DFT results

Crystal & Case & Theory & Remark & Result \\
\hline
amorphous SiO2 with 4.1 OH per nm² & reaction [C2H3O2]* + Ru(EtCp)2 → EtCp* + [C2H3O2]Ru(EtCp) (Ru(EtCp)2 = bis(ethylcyclopentadienyl)ruthenium) at a full inhibitor layer of acetic acid (bound by AcOH + OH* → C2H3O2* + H2O; 3.4 per nm²), 1.45 nm² cell, gas at 10 Pa & transition-state theory on optB88-vdW//r²SCAN+rVV10 & not checked against measurements; from a constrained structure, not a true saddle; one patch of a glass that a learned potential made; the slab has a lower form; with estimated vibrations & log10 of the net turnover frequency in s⁻¹ at 150 °C, neglecting competing reactions -28.2; log10 of the net turnover frequency in s⁻¹ at 250 °C, neglecting competing reactions -22.3; log10 of the net turnover frequency in s⁻¹ at 350 °C, neglecting competing reactions -18.7 \\
4H-SiC & magnesium-vacancy pair (MgSi–VC), 4H polytype, charge +1, spin 1/2, on the hexagonal site of Si and the quasi-cubic site of C, about C1 symmetry, nucleus: Si with 4 C at 1.85 to 1.89 Å, 1.85 Å from the atom with the most spin, mean of 2 alike & DD-PBE0 on HSE06 geometries & - & N↑ − N↓ in the atom's Voronoi cell 0.007 electrons \\